Compound; Space group; System; Method; Remark; Result
gaseous Co(CO)(NO); -; name: carbonyl(nitrosyl)cobalt; CCSD(T)//ωB97X-D3(BJ); not a one-electron transition, so may not be a spectrum's first strong band; vertical ionisation energy (VIE) 7.50 eV
the reaction SiClF2* → SiF2* + Cl* on Si-terminated CoSi2(111); -; -; RPBE//rev-vdW-DF2; -; energy barrier for the surface reaction from the adsorbed initial state 0.49 eV
a-SiO2 (4.1 F/nm²); -; etch step (*O)2SiF2 + HF(g) + HF(g) → (*O)SiF3 + *OH + HF(g) (HF breaking the Si-O back bond, with a second HF as the proton's relay), at the Si that starts bonded to F at 1.56, F at 1.58, O at 1.60 and O at 1.61 Å, whose 1.61 Å bond breaks, 1.45 nm² cell; HSE06-D3(BJ)//r2SCAN+rVV10; "not checked against measurements; a lower adsorbed state, with the proton already passed, may exist; one patch of a glass that a learned potential made; one site of one small amorphous model; the surface is metastable, as it has a lower form"; total binding energy of the two coadsorbed reactants relative to the free molecules and surface (negative if bound) -0.65 eV
CaF2; Fm-3m; As on Ca's site; r2SCAN meta-GGA; this charge state isn't settled; "dNN(As–F) at q = -2 2.13 angstrom; Δr(As) from the lattice site, q = -2 1.00 angstrom; dNN(As–F) at q = -3 2.22 angstrom; Δr(As) from the lattice site, q = -3 1.20 angstrom; dNN(As–Ca) at q = -4 2.71 angstrom; Δr(As) from the lattice site, q = -4 1.29 angstrom"